Sn2BaO3 (Cmcm)
functional: r2SCAN
hole mass parallel to the c-axis: 0.29 m_0
hole effective mass along a: 0.37 m_0
hole effective mass along b: 0.84 m_0

Tc2TaHf (Fm-3m)
functional: r2SCAN
formation enthalpy: -0.6 eV per atom

C6H6N6S (P21/c)
functional: r2SCAN+rVV10 shifted to the HSE06 gap
index of refraction at 589 nm almost perpendicular to the ab-plane: 1.66
refractive index for 589 nm light polarised parallel to the b-axis: 1.90
index of refraction at 589 nm along a principal axis tilted 5° from a: 1.90

C18H34N4O6 (P-1)
functional: r2SCAN + spin-orbit coupling
spin splitting of the valence band: 0.00 meV
valence-band linear Rashba/Dresselhaus spin-splitting coefficient: 0.00 eV Å
spin splitting of the conduction band: 0.00 meV
CB spin-splitting coefficient α: 0.00 eV Å